With r2SCAN+rVV10, we obtain for a free-standing (-111) film of 6 cation layers cut from monoclinic (P21/c) ZrO2 (bare, doped with 2 N for O and 1 O vacancy per 44 Å² cell, dopants in the second cation layer) (remark: not checked against measurements) a mean number of cations bound to N of 4, an average N bond length of 2.140 Å, a mean QTAIM charge of N of -1.68 e, a shortest distance from O vacancy to N of 2.23 Å, a min. N–N pair distance of 3.72 Å and a bond-vector change averaged over bonds far from the dopants of 0.01 Å. Calculations on a freestanding HfO2 membrane with (101) faces and 6 cation layers, derived from the tetragonal P42/nmc polymorph (indexed on a 3.6 × 3.6 × 5.2 Å cell, bare, doped with 1 N for O and 1 F for O per 45 Å² cell, dopants in the outermost cation layer) with r2SCAN+rVV10 (remark: not checked against measurements; the doped film is only metastable) yield a mean number of cations bound to N of 4, an average N bond length of 2.080 Å, a mean QTAIM charge of N of -1.64 e, a mean number of cations bound to F of 2, an average F bond length of 2.350 Å and a mean QTAIM charge of F of -0.81 e.